- C dangling bond (backed by three Si) with added OH near the interface of SiO2 on the polar faces of 4H-SiC, in the 4H-SiC, 0.9 Å away from interface 2 with SiO2, C face (000-1): HISS (remark: one site in one model; a lower structure may be missing; the same calculation in HSE06 missed its lab check) transition level above valence band of 4H-SiC (+1/0) 0.02 eV